{"formula": "Ag2HgSnTe2S2", "sg": "Fmm2", "xc": "HSE06", "calculated bandgap [eV]": 0.31}
{"formula": "γ0-lithium magnesium orthosilicate", "xc": "r2SCAN", "stiffness matrix element C46 [GPa]": 0.5}
{"formula": "tetragonal K₁₁Mn₄O₁₆", "sg": "I-42m", "xc": "r2SCAN+U", "distance between the nearest manganese and oxygen atoms [angstrom]": 1.67, "distance between the nearest potassium and oxygen atoms [angstrom]": 2.55}
{"formula": "monoclinic Ba₇PdAu₄", "sg": "Cm", "xc": "r2SCAN", "distance between the nearest barium and palladium atoms [angstrom]": 3.17, "distance between the nearest barium and gold atoms [angstrom]": 3.25}
{"formula": "triclinic InCrSn₂Cl₈", "sg": "P-1", "xc": "HSE06", "calculated bandgap [eV]": 2.67}
{"formula": "LaPd2Au3", "sg": "Imm2", "xc": "r2SCAN", "Au–Au nearest-neighbor distance [angstrom]": 2.71, "distance between the nearest palladium and gold atoms [angstrom]": 2.72, "distance between the nearest lanthanum and palladium atoms [angstrom]": 3.17}
{"formula": "Ga5P3Te2S", "sg": "Pmm2", "xc": "r2SCAN", "modulus of elasticity in shear [GPa]": 36.4, "E [GPa]": 90.7, "Poisson's coefficient ν": 0.25, "crystallographic density Dx [g/cm3]": 4.66, "hydrostatic bulk modulus [GPa]": 59.4, "universal elastic anisotropy index": 0.84}
{"formula": "LaIr2SnSb", "sg": "P4/nmm", "xc": "r2SCAN", "interband imaginary permittivity ε″ at 0.5 eV": 32, "interband imaginary permittivity ε″ at 0.75 eV": 44, "interband imaginary permittivity ε″ at 1 eV": 30, "interband imaginary permittivity ε″ at 1.25 eV": 29, "interband imaginary permittivity ε″ at 1.5 eV": 18, "interband imaginary permittivity ε″ at 2 eV": 15}
{"formula": "tetragonal MoPt₆Cu", "sg": "P4/mmm", "xc": "r2SCAN", "interband imaginary permittivity ε″ at 0.5 eV": 59, "interband imaginary permittivity ε″ at 0.75 eV": 80, "interband imaginary permittivity ε″ at 1 eV": 84, "interband imaginary permittivity ε″ at 1.25 eV": 65, "interband imaginary permittivity ε″ at 1.5 eV": 59, "interband imaginary permittivity ε″ at 2 eV": 50}
{"formula": "hexagonal Ca₆NiSb₂", "sg": "P-62m", "xc": "r2SCAN+rVV10", "bulk elastic modulus [GPa]": 39}
{"formula": "trigonal Y₇Ru₆Sn₂₃", "sg": "P-3m1", "xc": "r2SCAN", "average Bader charge of Y [e]": 1.61, "average Bader charge of Ru [e]": -1.06, "average Bader charge of Sn [e]": -0.21}
{"formula": "monoclinic tritin octafluoride", "sg": "P2₁/c", "xc": "GW (G0W0 from r2SCAN)", "calculated min. direct gap [eV]": 6.38, "VBM quasiparticle weight Z": 0.81, "Z factor at the conduction band edge": 0.84, "calculated Eg^SOC [eV]": 6.18, "calculated Eg^dir (with SOC) [eV]": 6.37}
{"formula": "tetragonal La₂Pd₃GaSn₄", "sg": "P-4m2", "xc": "r2SCAN", "plasma frequency ωp [eV]": 4.28, "rms electron group velocity at EF [×10⁵ m/s]": 6.63, "ρλ [×10⁻¹⁶ Ω m²]": 18.5, "lowest plasma frequency ωp [eV]": 2.60, "maximum plasma frequency [eV]": 4.91, "ρ0λ along the best axis [×10⁻¹⁶ Ω m²]": 14.3}
{"formula": "TaRhIrCu", "sg": "F-43m", "xc": "r2SCAN", "enthalpy of formation [eV/atom]": -0.49}
{"formula": "tetragonal Ca₅Mg₄Rh₄", "sg": "I4/m", "xc": "r2SCAN", "interband imaginary permittivity ε″ at 3 eV": 9.0, "interband imaginary permittivity ε″ at 5 eV": 2.8}
{"formula": "Ag3SbI2F6", "sg": "C2/m", "xc": "r2SCAN", "silver 4d occupation number per atom": 9.9, "occupied Ag 4d band centre relative to the VBM [eV]": -2.40, "antimony 5s occupation number per atom": 0.6, "occupied Sb 5s band centre relative to the VBM [eV]": -10.03, "antimony 5p occupation number per atom": 0.8, "occupied Sb 5p band centre relative to the VBM [eV]": -6.90}